Calculated properties

monoclinic Cu2S in P21, element: Cu, temperature: 600, vacancies: 0 / PET-MAD corrected by r²SCAN, by classical dynamics / log tracer diffusion coefficient of Cu (or its upper limit) at 600 K in the perfect crystal -4.97 log₁₀ of cm²/s / log10 of Cu's ionic conductivity (or its upper limit) at 600 K in the perfect crystal, in dynamics under a potential corrected by DFT 0.36 S/cm / activation energy of Cu's diffusion in the perfect crystal, in dynamics under a potential corrected by DFT 0.18 eV